| Formula | Symmetry | Theory | Result |
|---|---|---|---|
| monoclinic Ga2Al2TeSe2S | Pm, No. 6 | PET-MAD-S 1.6+D3(BJ) (machine-learned potential) | ΔEf -0.7 eV per atom |
| tetragonal TaScO4 | I41/a, No. 88 | r2SCAN | me* 1.65 mₑ |
| tetragonal BaRbSb | P4/nmm, No. 129 | r2SCAN | frequency of the lowest Γ-point optical mode (negative values denote imaginary frequencies) 43.31 cm^-1; direction-averaged lattice contribution to the thermal conductivity at 300 K 1.331 W m-1 K-1; lattice thermal conductivity perpendicular to the c axis at 300 K 1.481 W m-1 K-1; c-axis phonon thermal conductivity κph at T = 300 K 1.032 W m-1 K-1; average lattice thermal conductivity of the isotopically pure crystal at 300 K 1.335 W m-1 K-1 |
| tetragonal Ga2AgSbTe2 | I-4m2, No. 119 | SevenNet-0 (machine-learned potential) | G_Hill 12.91 GPa; modulus of elasticity (Hill average) 34.77 GPa; elastic stiffness coefficient c11 56.66 GPa; elastic stiffness coefficient c12 22.93 GPa; elastic stiffness coefficient c13 32.16 GPa; elastic stiffness coefficient c33 53.98 GPa |